optB88-vdW//rev-vdW-DF2 predicts that the reaction Ni(EtCp)* → Ni(cyclo[C(CHCH3)CHCHCHCH])* + H* on Al-terminated NiAl(100) (remark: the same calculation in rev-vdW-DF2 missed its lab check) has an activation barrier from the adsorbed reactant of 0.71 eV.
RPBE//rev-vdW-DF2 predicts that the reaction CH3CH2I* → CH2CH2I* + H* on Ir(111) precovered with 2.9 PF3 per nm² (1.03 nm² cell) has an activation barrier from the adsorbed reactant of 1.69 eV, a reverse activation barrier from the separately adsorbed products of 0.97 eV and an energy of the transition state less that on the clean surface, both relative to the gas of 1.30 eV.
optB88-vdW//rev-vdW-DF2 predicts that Si$_{2}$Cl$_{6}$* → SiCl$_{2}$SiCl$_{3}$* + Cl* on Co/Si-terminated CoSi(100) with 6.8 Cl/nm² preadsorbed (periodic surface cell of 1.17 square nanometres) (remark: the same calculation in rev-vdW-DF2 missed its lab check on clean surfaces' barriers) has an activation barrier from the adsorbed reactant of 2.44 eV and an energy of the transition state relative to the gas-phase reactant of 1.77 eV.
rev-vdW-DF2 gives SiCl$_{4}$* → SiCl$_{3}$* + Cl* on CoSi$_{2}$(111), Si-terminated, 1.8 PF$_{3}$ nm⁻² precoverage (periodic surface cell of 1.12 square nanometres) (remark: this method missed its lab check on clean surfaces' barriers) an activation barrier from the adsorbed reactant of 1.27 eV, an energy of the transition state relative to the gas-phase reactant of 0.78 eV and an energy of the transition state less that on the clean surface, both relative to the gas of 0.12 eV.
r2SCAN+rVV10//rev-vdW-DF2 predicts that the reaction Al(CH3CH(CH2)CH3)(acac)* → Al(acac)* + CH3CH(CH2)CH3* on Al-terminated Ni2Al3(10-11) (acac: acetylacetonate) (remark: the same calculation in rev-vdW-DF2 missed its lab check) has an activation barrier from the adsorbed reactant of 1.19 eV.
optB88-vdW//rev-vdW-DF2 predicts that the reaction SiH3CH3* → SiH2CH3* + H* on Si-terminated Mo3Si(110) precovered with 5.9 I per nm² (1.35 nm² cell) (remark: the same calculation in rev-vdW-DF2 missed its lab check on clean surfaces' barriers; the layer rearranges into a higher form than its reference, and a lower one may exist; getting through the layer probably has a higher barrier) has an activation barrier from the adsorbed reactant of 0.68 eV, a reverse activation barrier from the separately adsorbed products of 0.18 eV and an energy of the transition state relative to the gas-phase reactant of 0.38 eV.
optB88-vdW//rev-vdW-DF2 predicts that the dissociation step *CH$_{3}$OH → *CH$_{3}$ + *OH on F/Mo(321) with 10.8 F atoms per nm² already on the surface (periodic surface cell of 1.11 square nanometres) (remark: the same calculation in rev-vdW-DF2 missed its lab check on clean surfaces' barriers; a structure isn't fully relaxed) has an activation barrier from the adsorbed reactant of 1.10 eV, a reverse activation barrier from the separately adsorbed products of 1.97 eV, an energy of the transition state relative to the gas-phase reactant of 0.39 eV and an energy of the transition state less that on the clean surface, both relative to the gas of 0.71 eV.
rev-vdW-DF2 predicts that the cleavage of CH$_{3}$NCCH* into CH$_{2}$NCCH* and H* on the Al/Cu-terminated (101) surface of θ-phase CuAl$_{2}$ (remark: this method missed its lab check) has an activation barrier from the adsorbed reactant of 1.20 eV.
RPBE//rev-vdW-DF2 predicts that MoBr$_{4}$(ads) → MoBr$_{3}$(ads) + Br(ads) on hexagonal MoSi$_{2}$(10-11) (Si termination) (remark: the surface itself rearranges; it probably has a faster way to split) has an activation barrier from the adsorbed reactant of 0.10 eV and an energy of the transition state relative to the gas-phase reactant of -1.21 eV.
r2SCAN+rVV10//rev-vdW-DF2 gives the reaction Si2H6* → SiH3SiH2* + H* on Si-terminated PtSi(011) (axes b < a < c) precovered with 3.8 CH3 per nm² (periodic surface cell of 1.58 square nanometres) (remark: the same calculation in rev-vdW-DF2 missed its lab check on clean surfaces' barriers) an activation barrier from the adsorbed reactant of 0.25 eV, a reverse activation barrier from the separately adsorbed products of 1.82 eV and an energy of the transition state less that on the clean surface, both relative to the gas of -0.02 eV.
rev-vdW-DF2 predicts that the reaction cyclo[CH(CH3)CH2CH2CH2CH2]* → cyclo[C(CH3)CH2CH2CH2CH2]* + H* on Hf/N-terminated HfN(100) (remark: this method missed its lab check) has an activation barrier from the adsorbed reactant of 1.49 eV and an energy of the transition state relative to the gas-phase reactant of 0.92 eV.
optB88-vdW//rev-vdW-DF2 predicts that the reaction CH3N(C)CHCNC* → CH3N(C)CHC* + CN* on Co(0001) (remark: the same calculation in rev-vdW-DF2 missed its lab check) has an activation barrier from the adsorbed reactant of 0.51 eV.